{"compound": "PtSn3Se8", "space_group": "#10", "system": "neutral point defect Pt_i, 24-atom supercell, elemental reference states", "method": "PBE+D3(BJ)", "defect formation energy [eV]": 0.90}
{"compound": "GaSb", "system": "(11-20)-oriented slab, thickness ≈ 8 Å, N substituted for the outermost Sb", "method": "DFT (LDA)", "mean nearest-neighbour distance [angstrom]": 2.127, "height difference Δz between the highest and lowest atoms [angstrom]": 4.390, "dNN between a substituted site and the rest of the film [angstrom]": 1.932}
{"compound": "WNbS3Se", "space_group": "#156", "method": "DFT (LDA)", "remark": "doubtful", "DOS within ~0.4 eV of EF [states/eV per atom]": 0.387}
{"compound": "BiSbTe3", "space_group": "#160", "system": "2D form, 1L", "method": "r2SCAN+rVV10", "remark": "doubtful", "conduction band minimum below the vacuum level [eV]": 4.16}
{"compound": "ordered Cd0.5Hg0.5Te(11-20)", "space_group": "#160", "system": "d_slab = 6.9 Å", "method": "PBE+D3(BJ)", "conduction band minimum below the vacuum level [eV]": 3.59}
{"compound": "MgGeO3", "space_group": "#12", "system": "neutral point defect Va_O (next to 1 Ge and 2 Mg), 30-atom supercell, elemental reference states", "method": "DFT-PBEsol", "defect formation energy [eV]": 3.86}
{"compound": "ordered BeTe0.75Se0.25", "space_group": "#215", "system": "point defect As_Te, substituted fraction x = 1/12", "method": "DFT-r2SCAN", "cell length a [angstrom]": 5.507, "average nearest-neighbor distance at the 4-coordinate dopant site [angstrom]": 2.229, "per-atom volume change ΔV/V0 [%]": -1.917}
{"compound": "BiSb3Se3Te3", "space_group": "#8", "system": "neutral point defect Va_Se (site 3 of 3), 30-atom supercell, elemental reference states", "method": "DFT (LDA)", "remark": "doubtful: it includes the strain energy of another functional's geometry", "defect formation energy [eV]": 2.26}
{"compound": "BiScSb2Te6", "system": "2D form", "method": "DFT-PBE", "remark": "doubtful", "conduction band minimum below the vacuum level [eV]": 4.03}
{"compound": "InGaP2", "space_group": "P3m1", "method": "PET-MAD-S 1.6 (machine-learned potential)", "volume [Å^3/atom]": 23.0}
{"compound": "Bi2Te3-type In2Te3", "space_group": "R-3m", "method": "r2SCAN+D4", "ΔEf [eV atom⁻¹]": -0.37, "measured": "In2Te3 (ZnS type, F-43m): formation enthalpy = -199 kJ/mol (298 K)"}
{"compound": "BiSb3", "space_group": "#225", "method": "DFT-PBEsol", "volumetric mass density [g/cc]": 8.792, "mean nearest-neighbour distance [angstrom]": 3.278, "cell length a [angstrom]": 7.570, "mean separation ⟨d⟩ between antimony and its 8 closest neighbors [angstrom]": 3.278, "mean separation ⟨d⟩ between bismuth and its 8 closest neighbors [angstrom]": 3.278}
{"compound": "HgCa", "space_group": "#65", "system": "+1% biaxial strain in the (110) plane", "method": "DFT-r2SCAN", "DOS within ~0.4 eV of EF [states/eV per atom]": 0.560}
{"compound": "ordered MoSe1.25S0.75", "space_group": "#8", "system": "point defect W_Mo (site 2 of 4), substituted fraction x = 1/8", "method": "r2SCAN+D3(BJ)", "cell length a [angstrom]": 26.23, "lattice parameter b [angstrom]": 3.251, "unit-cell edge length c [angstrom]": 5.622, "average nearest-neighbor distance at the 6-coordinate dopant site [angstrom]": 2.497, "per-atom volume change ΔV/V0 [%]": 0.100}
{"compound": "Zn2GeP2Cl2", "space_group": "#5", "system": "2D form, 1L", "method": "MACE-MPA-0+D3(BJ) (machine-learned potential)", "remark": "doubtful: it relaxed to a cell whose proportions differ from the given one's by over 8%", "ΔEf [eV atom⁻¹]": -0.22}
{"compound": "AlLu2Y3O9", "space_group": "#157", "method": "MACE-MPA-0 (machine-learned potential)", "remark": "doubtful: the cell and its end members may not have kept one structure", "energy relative to the composition-weighted average of YLuO3 and YAlO3 in their P3m1 forms [meV per atom]": -57.01}